compound; case; method; remark; result
hydroxylated α-cristobalite SiO2(101) (4.9 single silanols/nm²); reaction Mo(CO)6 → Mo(CO)5* + CO, cell footprint 1.63 nm²; ωB97M-V//r²SCAN+rVV10; r2SCAN+rVV10 missed its lab check on barriers; "activation barrier from the adsorbed state 1.32 eV; E_TS relative to the separated reactants 0.75 eV"
a-HfO2 slab with 6.7 surface OH per nm²; reaction O-H* + Si(nPr)Cl3 → O-Si(nPr)Cl2* + HCl (Si(nPr)Cl3 = trichloro(propyl)silane), cell footprint 1.19 nm²; HSE06-D3(BJ)//r²SCAN+rVV10; "r2SCAN+rVV10 missed its lab check on barriers; a higher saddle may lie on the way; includes a rearrangement of the surface; one patch of a glass that a learned potential made; other bonds change too; the saddle may be that of another motion"; activation barrier from the adsorbed state 0.43 eV
bare TiN(100) surface; "reaction [C6H5S]* + Mo(CO)6 → [C6H5S]Mo(CO)5* + CO at a full inhibitor layer of benzenethiol (bound by PhSH → C6H5S* + ½ H2; 2.8 per nm²), less one molecule per cell,, cell footprint 1.78 nm²"; rev-vdW-DF2//r²SCAN+rVV10; "not checked against measurements; its electronic state is in doubt"; activation barrier from the adsorbed state 1.33 eV
clean Ru(0001) surface; "reaction C2H5S* → C2H5* + S* at a full inhibitor layer of diethyl disulfide (bound by Et2S2 → 2 C2H5S*; 2.5 per nm²), cell footprint 1.57 nm²"; r²SCAN+rVV10; this method missed its lab check on layers' densities and losses; activation barrier 0.58 eV